gaseous [Sn(NEt2)2]2 / PBE0-D3(BJ) / minimum Sn-N distance from the central atom to a ligand: 2.063 Å / largest Sn-N separation between central Sn and a ligand N: 2.298 Å / IAO atomic charge at the Sn center: 0.67 e / net atomic charge of the central tin atom by Bader partitioning: 1.15 e / M–M distance, where M is the central atom: 3.406 Å
Ru(0001) with 1 ML of H in fcc sites, O atom (in C3H2CoNO4; bonded to C; one of 3 alike) of reacted Co(CO)3(NO) (turned into C3HCoNO4 (with H from the slab, on H and Ru)), coverage 0.99 per nm² / RPBE ΔSCF on r2SCAN+rVV10 geometries (remark: not checked against measurements; other products may be lower; a charge-transfer final state, so the main line may lie higher) / O 1s binding energy shift relative to O bonded to C in gas-phase Co(CO)$_{3}$(NO) (work function of the adsorbate-free surface added): -1.98 eV
amorphous phase of In-Ga-Zn-O with 5:1:6 cation stoichiometry, Zn atom (bonded to 3 O at 1.88 to 1.93 Å), defect-free, quenched sample 1 / r²SCAN (remark: such values missed their lab check; a learned potential made the glass) / zinc-67 quadrupolar coupling C_Q: 51.1 MHz / η$_{Q}$: 0.09
Ir (Fm-3m), Ti-N pair (Ti on Ir's site and interstitial N), 108-site supercell, 4.22 Å apart, sharing 1 host neighbour, N beside 4 Ir / r²SCAN / d$_{min}$(N-Ir): 1.90 Å
low-density a-InGaZnO$_{4}$ (ρ = 4.75 g/cm³), Ga atom (bonded to 4 O; 3.48 Å from the defect) at interstitial H (charge -1; as a hydroxyl; nearest metals Ga at 2.3 Å, In at 2.6 Å, Zn at 3.0 Å, Ga at 3.1 Å and In at 3.1 Å) / r²SCAN (remark: not checked against measurements; a learned potential made the glass; metals trap two of the electrons, and in HSE06 such forms are almost never as stable as charge +1; without the cell's charged background, about 0.2 eV higher per unit of positive charge; with the core hole its sign may differ) / Ga 1s binding energy shift in the initial-state approximation, relative to the Ga mean in the pristine film: 0.05 eV / initial-state contribution to the Ga 1s binding energy shift, referenced to the same atom with no defect present: -0.15 eV
a-SiO$_{2}$ (4.1 OH/nm²), reaction CCTBA → Co2(CO)5(C6H10)* + CO (CCTBA = dicobalt hexacarbonyl tert-butylacetylene), 1.45 nm² cell, gas at 10 Pa / transition-state theory on rev-vdW-DF2//r2SCAN+rVV10 (remark: this method missed its lab check on sticking probabilities; a lower path may exist; one patch of a glass that a learned potential made; the saddle may be that of another motion; the slab has a lower form) / Arrhenius activation energy for reaction from the adsorbed state (250 °C): 1.69 eV / log10 of the first-order rate constant for reaction of the adsorbed species, in s⁻¹, at 250 °C: -1.1 / base-10 logarithm of the reverse rate coefficient in s⁻¹ at 250 °C: 9.2 / log10 of the reaction probability at 250 °C: -13.1
gas-phase oxidative addition Rh(MeCp) + H2O → RhH(MeCp)(OH) / ωB97X-D3(BJ) / activation entropy at 298 K and 1 bar relative to the separated reactants on the singlet surface: -156.5 J/(mol K) / ΔE$_{ZPE}$ (singlet TS minus separated reactants): -2.5 kJ/mol
clean amorphous HfO$_{2}$, RuO4 adsorbed, 1.19 nm² cell / rev-vdW-DF2//r2SCAN+rVV10 (remark: this method missed its lab check on desorption; one patch of a glass that a learned potential made) / molecular ΔE$_{ads}$ (negative for binding): -1.17 eV